At the rev-vdW-DF2 level, adsorbed CCHCHC on Al-terminated Ni$_2$Al$_3$(10$\bar{1}$1) shows a net Bader charge on the adsorbate of -4.21 e, a work function change on adsorption (one adsorbate per 1.21 nm²) of -0.10 eV and a highest harmonic wavenumber of the adsorbate of 3022 cm-1. At the hybrid DFT (HSE06) level, a Si dangling bond (backed by two O and one Si) with added CH3 near the interface of SiO2 on Si(110) (z = 1.4 Å into amorphous SiO$_2$, with z = 0 at interface 1) (remark: one site in one model; the site was built around H, so may be tight; a lower structure may be missing; not checked against measurements) shows a binding energy (positive if bound) relative to a free CH3 radical (charge 0 before and after) of 3.18 eV, a binding energy (positive if bound) relative to a free CH3 radical (Fermi level at the VBM of Si) of 2.57 eV, a binding energy (positive if bound) relative to a free CH3 radical (Fermi level at mid-gap of Si) of 3.13 eV and a binding energy (positive if bound) relative to a free CH3 radical (Fermi level at the CBM of Si) of 3.18 eV. At the r2SCAN molecular dynamics level, one impact of a neutral 50 eV Ar atom on β-Si3N4(0001) with 6.0 Si-H and 6.0 NH per nm² (incident along the normal, on a line that passes 0.10 Å from H 0.6 Å above the top and 0.53 Å from N 0.2 Å below the top, slab at 0 K, depths below the host's highest atom, negative above it) (remark: one trajectory, not a mean) shows a distance from the projectile to its nearest atom (at 24.1 fs) of 1.75 Å, a distance from the projectile to its nearest atom (at 31.8 fs) of 2.01 Å, a distance from the projectile to its nearest atom (at 97.2 fs) of 2.48 Å, a distance from the projectile to its nearest atom (at 151.9 fs) of 2.35 Å, a distance from the projectile to its nearest atom (at 185.1 fs) of 2.45 Å and a distance from the projectile to its nearest atom (at 232.1 fs) of 3.24 Å. According to DFT (r2SCAN), Hg-doped InP (F-43m, 3.1×10²⁰ cm⁻³, 1.56% of In sites substituted) (periodically arranged neutral impurities, cell dimensions from r2SCAN+rVV10 for the undoped crystal, no spin-orbit interaction) (remark: the same calculation in HSE06 missed its lab check) has a rise of the absorption edge (undoped host with as many holes in rigid bands) of 0.214 eV, an optical effective mass (undoped host with as many holes in rigid bands) of 0.496 m_e and a unscreened plasma energy (undoped host with as many holes in rigid bands) of 0.923 eV.